Relaxed structures from a DFT study of Ni on Ga's site at the perfect screw dislocation in GaP (F-43m)

They can include metastable forms and reference structures, such as a clean host or a free molecule. Learned potentials proposed many of the starting structures, and made any amorphous part.

The defect in the dipole's cell (Ga287NiP288, net moment 1 μB), relaxed in r2SCAN:
576
Lattice="20.4179 -18.8984 1.9269 19.8643 18.8984 -1.9277 0 0 15.4207" pbc="T T T"
Ga 28.947 9.836 -0.946
P 13.309 8.985 -0.71
P 26.707 9.099 -0.738
P 24.481 5.96 -0.568
Ga 13.305 6.626 -0.642
Ga 15.534 9.787 -0.572
Ga 22.235 9.858 -0.554
Ga 24.452 13.031 -0.579
P 17.796 5.889 -0.483
Ga 20.018 6.696 -0.473
P 20.008 9.057 -0.513
P 15.532 12.148 -0.537
P 22.226 12.221 -0.492
Ga 17.752 12.956 -0.456
Ga 17.826 3.53 -0.34
P 17.731 15.316 -0.314
Ga 19.943 16.134 -0.287
P 13.644 -0.484 0.05
Ga 15.796 0.367 -0.035
Ga 22.404 0.432 0.003
Ga 39.153 0.385 0.022
P 19.871 18.49 -0.031
P 26.665 -0.235 0.089
Ga 5.564 0.459 0.098
Ga 28.865 0.535 0.21
P 24.705 -3.484 0.403
Ga 13.579 -2.841 0.371
P 5.474 2.806 0.372
Ga 34.585 3.471 0.404
Ga 26.901 -2.608 0.531
P 32.362 2.634 0.556
Ga 7.699 3.557 0.611
Ga 11.351 -6.053 0.741
P 11.396 -3.734 0.663
P 7.699 5.928 0.716
P 29.218 -6.666 0.822
Ga 30.073 6.67 0.854
P 30.078 9.037 0.934
Ga 9.931 6.674 1.033
P 9.936 9.041 0.956
P 9.091 -6.702 1.068
P 27.816 5.979 1.145
Ga 31.437 -5.896 1.162
Ga 27.803 3.64 1.201
Ga 12.177 9.786 1.17
Ga 25.59 9.877 1.231
P 31.412 -3.501 1.257
P 12.237 2.68 1.299
P 14.438 5.858 1.329
P 25.591 12.245 1.303
Ga 6.768 -2.664 1.45
P 25.609 2.678 1.394
Ga 16.664 6.657 1.422
Ga 23.367 6.712 1.378
P 16.656 9.018 1.373
P 23.362 9.077 1.358
Ga 18.88 9.823 1.417
Ga 14.403 12.934 1.375
P 4.555 -3.502 1.516
Ga 33.659 -2.805 1.525
P 10.305 -0.552 1.506
Ga 14.454 3.495 1.473
P 21.14 5.918 1.462
P 18.87 12.184 1.466
Ga 21.092 12.99 1.459
P 18.949 2.741 1.621
Ga 21.163 3.557 1.596
P 21.059 15.349 1.613
P 33.511 -0.455 1.828
Ga 12.443 0.355 1.849
Ga 2.197 0.42 1.925
Ga 19.037 0.387 1.904
Ga 35.761 0.358 1.927
Ni 25.681 0.515 1.939
P 16.83 -0.433 1.955
P 6.687 -0.325 2.005
P 23.594 -0.293 1.957
P 19.223 -16.157 2.199
Ga 21.438 -15.337 2.216
P 21.366 -3.518 2.216
Ga 16.89 -2.79 2.195
P 14.675 -3.605 2.318
Ga 23.583 -2.656 2.275
P 35.724 2.706 2.286
Ga 4.36 3.586 2.311
P 21.415 -12.976 2.351
Ga 16.937 -12.247 2.392
Ga 23.637 -12.17 2.427
P 16.934 -9.882 2.445
Ga 19.16 -9.069 2.4
P 19.157 -6.704 2.354
Ga 14.683 -5.965 2.445
Ga 21.381 -5.883 2.363
P 14.708 -13.057 2.483
P 23.635 -9.806 2.457
P 25.864 -6.634 2.523
P 28.122 -3.479 2.549
Ga 10.198 -2.802 2.5
Ga 12.455 -9.114 2.649
Ga 25.86 -8.997 2.59
P 8.824 2.886 2.625
Ga 31.192 3.48 2.611
P 12.46 -6.757 2.666
Ga 28.103 -5.856 2.697
P 31.211 5.853 2.714
Ga 28.819 0.531 2.823
Ga 8.745 0.565 2.898
Ga 28.947 9.843 2.911
P 11.077 5.873 3.027
P 32.597 -6.755 3.082
Ga 7.964 -5.866 3.056
P 28.932 2.857 3.094
Ga 11.077 3.5 3.124
Ga 26.711 6.715 3.125
P 13.297 9.019 3.148
P 26.71 9.081 3.127
P 7.988 -3.488 3.218
Ga 13.306 6.651 3.215
Ga 30.327 -2.793 3.259
P 24.502 5.878 3.272
P 20.005 9.048 3.342
Ga 15.528 9.799 3.283
Ga 22.232 9.848 3.3
P 15.52 12.161 3.317
Ga 24.449 13.021 3.27
P 34.81 -3.604 3.43
Ga 24.514 3.485 3.376
P 17.789 5.877 3.372
Ga 20.012 6.686 3.381
P 22.225 12.211 3.36
Ga 17.744 12.964 3.4
Ga 3.408 -2.726 3.502
P 15.589 2.702 3.458
P 22.28 2.76 3.54
Ga 17.812 3.515 3.514
P 17.715 15.325 3.544
Ga 37.024 -2.792 3.553
Ga 19.93 16.141 3.572
P 26.738 -0.429 3.681
P 3.266 -0.38 3.834
P 20.16 -0.411 3.849
P 36.959 -0.435 3.792
Ga 15.635 0.356 3.823
Ga 22.359 0.402 3.81
Ga 39.165 0.386 3.844
P 19.845 18.496 3.836
P 13.387 -0.458 3.923
Ga 5.447 0.426 3.919
Ga 32.55 0.352 3.899
P 22.563 -16.123 4.121
P 18.011 -3.581 4.135
Ga 20.224 -2.763 4.109
Ga 18.085 -15.381 4.156
P 24.707 -3.501 4.25
Ga 13.526 -2.809 4.225
P 5.486 2.798 4.229
P 18.063 -13.019 4.299
Ga 20.287 -12.206 4.287
P 20.281 -9.844 4.329
P 22.5 -6.672 4.314
Ga 18.031 -5.94 4.275
P 30.402 -0.547 4.258
Ga 34.583 3.492 4.273
P 24.758 -12.953 4.36
Ga 15.811 -9.111 4.388
Ga 22.506 -9.035 4.369
P 15.811 -6.751 4.357
Ga 24.725 -5.863 4.409
Ga 26.936 -2.699 4.366
P 32.363 2.678 4.441
Ga 13.582 -12.276 4.454
Ga 26.982 -12.165 4.533
P 13.587 -9.917 4.527
P 26.983 -9.807 4.54
P 11.279 -3.512 4.498
Ga 7.689 3.673 4.508
Ga 11.299 -5.908 4.589
P 7.683 6.004 4.586
P 29.228 -6.699 4.684
Ga 30.069 6.662 4.705
Ga 29.219 -9.06 4.761
P 9.939 9.05 4.817
P 30.078 9.03 4.783
P 9.079 -6.684 4.928
Ga 9.936 6.686 4.889
Ga 31.489 -6.051 5.008
P 27.839 5.91 5.019
P 31.534 -3.732 5.087
Ga 27.834 3.536 5.116
Ga 12.177 9.791 5.059
Ga 25.581 9.876 5.08
P 12.225 2.633 5.184
P 14.431 5.841 5.181
Ga 23.372 6.68 5.217
P 16.653 9.015 5.223
P 23.363 9.053 5.199
P 25.575 12.236 5.159
Ga 14.403 12.93 5.247
Ga 6.787 -2.701 5.278
P 25.618 2.762 5.344
Ga 14.446 3.47 5.336
P 21.14 5.909 5.312
Ga 16.658 6.65 5.276
Ga 18.88 9.822 5.268
P 18.872 12.185 5.316
Ga 21.097 12.993 5.31
P 4.562 -3.517 5.364
Ga 33.714 -2.842 5.378
Ga 21.164 3.551 5.45
Ga 8.717 0.522 5.517
P 18.949 2.738 5.471
P 21.069 15.355 5.46
Ga 25.689 0.409 5.624
P 33.767 -0.485 5.693
P 16.827 -0.441 5.749
Ga 19.026 0.384 5.726
P 6.579 -0.375 5.793
P 23.471 -0.379 5.779
Ga 2.189 0.42 5.811
Ga 35.922 0.363 5.781
Ga 12.355 0.319 5.918
P 19.222 -16.159 6.048
Ga 16.88 -2.795 6.035
Ga 21.437 -15.343 6.066
P 14.668 -3.613 6.141
P 21.344 -3.543 6.075
Ga 23.561 -2.725 6.118
P 35.75 2.704 6.133
P 21.415 -12.982 6.204
Ga 16.936 -12.242 6.25
P 19.149 -6.712 6.214
Ga 21.372 -5.902 6.221
Ga 4.356 3.585 6.152
P 14.71 -13.044 6.35
Ga 23.637 -12.175 6.282
P 16.932 -9.88 6.305
P 23.63 -9.815 6.311
Ga 19.157 -9.073 6.258
Ga 14.68 -5.973 6.284
Ga 25.858 -9.025 6.441
P 25.853 -6.664 6.373
P 28.1 -3.538 6.393
P 8.82 2.762 6.416
Ga 12.451 -9.118 6.47
P 12.452 -6.757 6.461
Ga 31.174 3.498 6.498
Ga 28.088 -5.895 6.551
Ga 10.197 -2.896 6.568
P 30.425 -0.578 6.561
P 31.203 5.867 6.576
Ga 28.945 9.832 6.764
Ga 7.944 -5.881 6.922
Ga 30.345 -2.903 6.903
P 10.292 -0.571 6.912
P 11.063 5.869 6.88
P 32.593 -6.749 6.998
P 28.957 2.754 7.029
Ga 11.038 3.501 6.955
Ga 26.704 6.735 6.955
P 13.308 8.985 7.001
P 26.705 9.09 6.971
P 7.948 -3.517 7.104
P 24.488 5.923 7.146
Ga 13.305 6.626 7.069
Ga 15.533 9.787 7.139
Ga 22.239 9.847 7.145
Ga 24.452 13.028 7.129
P 17.798 5.887 7.225
Ga 20.021 6.691 7.235
P 20.009 9.053 7.194
P 15.53 12.148 7.174
P 22.227 12.214 7.211
P 34.806 -3.61 7.318
P 15.616 2.708 7.319
Ga 24.501 3.559 7.276
Ga 17.751 12.957 7.254
Ga 37.018 -2.794 7.425
Ga 3.421 -2.718 7.351
P 22.281 2.769 7.398
Ga 17.827 3.528 7.368
P 17.729 15.316 7.397
Ga 19.942 16.135 7.423
Ga 32.489 0.316 7.542
P 3.346 -0.368 7.693
P 20.122 -0.405 7.701
P 26.715 -0.383 7.667
P 36.956 -0.44 7.706
Ga 15.796 0.366 7.674
Ga 22.329 0.415 7.661
Ga 39.153 0.386 7.73
P 19.869 18.491 7.678
P 13.645 -0.485 7.759
Ga 5.564 0.459 7.808
Ga 28.85 0.516 7.945
P 22.557 -16.121 7.979
Ga 18.097 -15.372 8.01
P 17.993 -3.576 7.989
Ga 20.208 -2.76 7.963
Ga 20.292 -12.206 8.14
Ga 18.02 -5.936 8.13
P 24.702 -3.518 8.104
Ga 13.578 -2.842 8.081
P 5.474 2.807 8.083
Ga 34.584 3.47 8.113
P 18.07 -13.014 8.152
P 24.759 -12.951 8.219
P 20.283 -9.846 8.184
Ga 15.802 -9.104 8.245
Ga 22.507 -9.039 8.225
P 15.796 -6.741 8.214
P 22.499 -6.679 8.171
Ga 26.926 -2.702 8.2
Ga 13.574 -12.255 8.314
Ga 24.725 -5.875 8.262
P 32.363 2.631 8.267
Ga 7.699 3.557 8.323
Ga 26.979 -12.147 8.418
P 13.57 -9.887 8.383
P 26.984 -9.791 8.41
P 11.396 -3.736 8.373
P 7.699 5.929 8.429
P 29.223 -6.681 8.545
Ga 11.35 -6.055 8.451
Ga 29.226 -9.049 8.625
Ga 30.079 6.684 8.567
P 30.083 9.047 8.646
Ga 9.93 6.676 8.748
P 9.934 9.045 8.677
P 9.089 -6.705 8.777
Ga 31.442 -5.908 8.875
Ga 27.831 3.669 8.936
P 27.827 6 8.863
Ga 12.177 9.784 8.884
Ga 25.591 9.879 8.938
P 31.423 -3.514 8.969
P 12.239 2.68 9.01
P 14.439 5.857 9.039
P 25.592 12.247 9.012
Ga 16.665 6.656 9.132
Ga 23.367 6.719 9.081
P 16.657 9.018 9.082
P 23.362 9.082 9.061
Ga 18.882 9.822 9.124
Ga 14.403 12.933 9.089
P 4.555 -3.504 9.225
Ga 33.667 -2.809 9.237
Ga 6.768 -2.665 9.16
P 10.307 -0.552 9.217
P 25.629 2.792 9.207
Ga 14.455 3.494 9.183
P 21.142 5.916 9.17
P 18.87 12.183 9.175
Ga 21.093 12.988 9.164
P 18.95 2.74 9.332
Ga 21.164 3.555 9.31
P 21.06 15.348 9.321
P 33.526 -0.458 9.535
P 23.41 -0.379 9.639
Ga 2.197 0.421 9.635
Ga 12.447 0.355 9.561
Ga 19.032 0.388 9.62
Ga 25.59 0.427 9.551
Ga 35.772 0.359 9.634
P 16.827 -0.434 9.667
P 6.687 -0.326 9.715
P 19.222 -16.156 9.907
Ga 21.438 -15.337 9.926
P 21.336 -3.546 9.923
Ga 16.889 -2.791 9.907
P 14.675 -3.604 10.029
Ga 23.55 -2.726 9.967
P 35.729 2.707 9.994
Ga 4.36 3.588 10.022
P 21.414 -12.977 10.062
Ga 16.935 -12.25 10.102
Ga 23.637 -12.171 10.137
Ga 19.155 -9.077 10.11
P 19.146 -6.715 10.064
Ga 21.367 -5.904 10.072
P 14.707 -13.059 10.193
P 16.93 -9.886 10.155
P 23.634 -9.807 10.168
P 25.863 -6.637 10.234
Ga 14.684 -5.963 10.155
Ga 10.2 -2.801 10.21
Ga 25.859 -8.999 10.301
P 28.124 -3.478 10.258
P 8.825 2.886 10.336
Ga 31.219 3.496 10.325
Ga 12.458 -9.109 10.359
P 12.461 -6.753 10.376
Ga 28.101 -5.854 10.412
P 31.222 5.866 10.424
Ga 8.745 0.564 10.608
Ga 28.879 0.564 10.559
Ga 28.951 9.854 10.622
P 11.079 5.873 10.739
P 32.597 -6.757 10.799
Ga 7.965 -5.864 10.765
P 28.967 2.886 10.819
Ga 11.078 3.499 10.835
Ga 26.711 6.739 10.839
P 26.713 9.099 10.84
P 7.989 -3.487 10.928
Ga 13.308 6.651 10.927
P 13.299 9.018 10.86
Ga 30.337 -2.8 10.961
P 24.485 5.951 11.005
P 20.006 9.05 11.05
Ga 15.53 9.798 10.994
Ga 22.231 9.856 11.005
P 15.522 12.161 11.029
Ga 24.45 13.024 10.979
P 34.81 -3.606 11.145
Ga 24.501 3.593 11.116
P 17.79 5.877 11.081
Ga 20.013 6.688 11.09
P 22.225 12.217 11.067
Ga 17.745 12.964 11.111
Ga 3.408 -2.726 11.211
P 15.591 2.702 11.169
Ga 17.813 3.515 11.226
Ga 37.024 -2.792 11.266
P 22.289 2.779 11.256
P 17.716 15.325 11.256
Ga 19.931 16.14 11.282
P 3.265 -0.379 11.543
P 36.962 -0.434 11.504
P 26.829 -0.31 11.486
Ga 15.642 0.357 11.54
Ga 22.35 0.426 11.55
P 19.845 18.496 11.548
P 13.392 -0.457 11.636
P 20.158 -0.403 11.569
Ga 5.446 0.427 11.628
Ga 32.586 0.355 11.606
Ga 39.168 0.387 11.555
P 22.563 -16.122 11.831
P 18.013 -3.578 11.847
Ga 20.225 -2.758 11.825
Ga 18.088 -15.38 11.865
Ga 13.53 -2.807 11.937
P 30.447 -0.55 11.942
P 5.486 2.799 11.939
P 18.065 -13.017 12.009
Ga 20.289 -12.205 11.997
P 20.282 -9.842 12.04
P 22.5 -6.668 12.024
Ga 18.033 -5.937 11.987
P 24.695 -3.49 11.956
Ga 26.906 -2.647 12.027
Ga 34.598 3.497 11.984
P 24.758 -12.95 12.071
Ga 15.815 -9.107 12.099
Ga 22.507 -9.032 12.08
P 15.813 -6.747 12.068
Ga 24.724 -5.854 12.116
Ga 13.591 -12.267 12.165
Ga 26.982 -12.161 12.245
P 13.592 -9.91 12.238
P 11.282 -3.508 12.21
P 32.383 2.681 12.15
Ga 7.689 3.674 12.218
P 26.981 -9.801 12.253
Ga 11.302 -5.903 12.3
P 7.683 6.005 12.296
P 29.218 -6.675 12.408
Ga 30.076 6.673 12.413
Ga 29.213 -9.044 12.479
P 30.082 9.039 12.494
P 9.939 9.054 12.526
P 9.083 -6.675 12.639
Ga 9.936 6.688 12.598
Ga 31.486 -6.048 12.722
P 27.845 5.931 12.728
P 31.525 -3.731 12.804
Ga 27.842 3.56 12.826
Ga 12.177 9.794 12.77
Ga 25.58 9.888 12.792
P 12.226 2.632 12.894
P 14.433 5.84 12.891
Ga 23.356 6.728 12.936
P 16.656 9.015 12.933
P 23.355 9.087 12.918
P 25.577 12.246 12.871
Ga 6.788 -2.7 12.988
Ga 14.447 3.47 13.046
P 21.136 5.921 13.025
Ga 16.66 6.65 12.986
Ga 18.882 9.822 12.978
P 18.874 12.185 13.026
Ga 14.403 12.931 12.958
Ga 21.099 12.993 13.02
P 4.563 -3.515 13.074
Ga 33.711 -2.842 13.092
P 25.613 2.822 13.051
Ga 8.717 0.522 13.226
P 18.949 2.742 13.184
Ga 21.161 3.561 13.161
P 21.071 15.355 13.171
P 33.777 -0.486 13.411
Ga 25.71 0.489 13.41
P 6.579 -0.374 13.503
P 16.839 -0.437 13.469
P 23.498 -0.35 13.498
Ga 2.19 0.42 13.521
Ga 19.043 0.388 13.456
Ga 35.93 0.364 13.496
Ga 12.356 0.319 13.629
Ga 16.886 -2.791 13.749
P 19.225 -16.157 13.758
Ga 21.439 -15.34 13.777
P 21.354 -3.53 13.787
Ga 23.568 -2.698 13.833
P 35.756 2.706 13.846
P 21.417 -12.979 13.915
P 19.155 -6.705 13.925
Ga 21.377 -5.89 13.931
P 14.673 -3.609 13.853
Ga 4.357 3.587 13.862
Ga 16.943 -12.238 13.961
Ga 23.639 -12.169 13.993
P 16.937 -9.875 14.016
P 23.632 -9.807 14.023
Ga 19.161 -9.067 13.969
Ga 14.684 -5.969 13.996
P 14.718 -13.039 14.06
P 25.849 -6.644 14.085
P 28.061 -3.451 14.106
P 8.82 2.762 14.125
Ga 12.456 -9.112 14.18
Ga 25.859 -9.011 14.153
P 12.456 -6.752 14.172
P 30.427 -0.566 14.242
Ga 31.191 3.507 14.199
Ga 28.069 -5.837 14.265
Ga 10.198 -2.894 14.278
P 31.209 5.873 14.282
Ga 7.946 -5.876 14.634
Ga 30.329 -2.885 14.61
P 10.292 -0.569 14.621
P 11.065 5.868 14.587
P 32.592 -6.746 14.711
P 28.975 2.768 14.728
Ga 11.039 3.5 14.663
Ga 26.704 6.747 14.664
P 7.949 -3.513 14.815
P 34.804 -3.609 15.031
P 15.615 2.709 15.03
Ga 24.489 3.608 14.973
Ga 37.016 -2.794 15.136
Ga 3.422 -2.718 15.061
P 22.282 2.782 15.104
Ga 32.488 0.324 15.25
P 3.347 -0.368 15.403
P 20.171 -0.39 15.427
P 36.956 -0.44 15.422
P 22.557 -16.12 15.69
Ga 18.102 -15.369 15.722
P 18.006 -3.566 15.701
Ga 20.224 -2.745 15.681
Ga 18.028 -5.928 15.842
P 18.074 -13.011 15.864
P 24.76 -12.949 15.929
Ga 20.296 -12.2 15.851
P 20.288 -9.839 15.895
Ga 22.511 -9.028 15.937
P 15.803 -6.736 15.925
P 22.506 -6.665 15.882
Ga 13.58 -12.25 16.024
Ga 15.807 -9.099 15.956
Ga 24.729 -5.849 15.978
Ga 26.98 -12.144 16.127
P 13.574 -9.882 16.093
P 26.984 -9.786 16.119
Ga 29.224 -9.039 16.328
